First-principles data

ZnBe2S3 in Cc by r2SCAN, averaged at 300 K, over all directions => average hole effective mass 0.75 m_e
TiIrO4 in Cmmm by SCAN => crystallographic density Dx 7.98 g/cc, total density of states (TDOS) at EF 0.24 per eV per atom
K5LaBi4Te10 in I41/a by r2SCAN+rVV10 => shear modulus μ 18 GPa, Young modulus 46 GPa
NaCa3CeV3O13 in P1 by r2SCAN+U => shear modulus μ 35 GPa, Young modulus 90 GPa
CsBeScSe3 in Cmcm by r2SCAN => calculated minimum direct band gap 2.06 eV
MnGa3Nb11WO36 in P1 by r2SCAN => E_f -2.63 eV atom⁻¹
Sr2NiO3 in P42/mmc by r2SCAN => shear modulus μ 70 GPa, Young modulus 176 GPa
Li4RuH4F in P-1 by r2SCAN+rVV10 => highest magnetic moment on any atom 0.44 μB, saturation magnetisation μ_0M_s 0.00 T, energy gain of the FM state over the most stable alternative spin configuration -4.1 meV per magnetic atom
K16O7(O2) in I4/mmm by r2SCAN => volume per atom 21.5 A^3/atom
CaMo2As2 in P-6m2 by HSE06 => calculated bandgap 0.00 eV
KHf3N4 in R3m by r2SCAN => net spin moment 0.00 Bohr magnetons per atom
Nb3WB4 in Amm2, (211) surface plane by r2SCAN => surface energy 3.00 J m⁻²
Ac3SiN4F in I4/mcm by r2SCAN => net spin moment 0.00 Bohr magnetons per atom
K5NbO5 in C2/c, (101) surface by r2SCAN (remark: perhaps lowered by a distortion) => surface energy 0.41 J m⁻²
Bi2MgO6 in P-31m by r2SCAN+rVV10 => volume per atom 13.7 A^3/atom
MgGa2SiP4 in I-42m, (102) surface plane by r2SCAN => surface energy 0.89 J m⁻²